Simulation summary

P4/mmm MnPt(110) on F-43m BN(110) | r²SCAN+rVV10 (remark: this method failed a lab check: work of separation) | work of separation 1.88 J/m²
N-terminated Ta₂N(−12−11) with an In(101) overlayer | r²SCAN+rVV10 | work of separation 1.85 J/m² | work of adhesion (at most twice the metal's surface energy) 1.03 J/m² | contact angle 0 degrees | spacing 1.68 Å
cubic YbHg(100)/hexagonal Tc(10-11) interface | r²SCAN+rVV10 | work of separation 2.93 J/m² | shortest distance across 2.84 Å | contact potential -1.64 eV
rhombohedral RbErO₂(10-14)/β-ThCl₄(100) interface | r²SCAN+rVV10 | work of separation 0.16 J/m² | shortest distance across 3.14 Å | interface dipole -0.76 eV